[SevenNet-0 (machine-learned potential)] AlAuI6K2 (#123): atomic volume = 40 Å^3/atom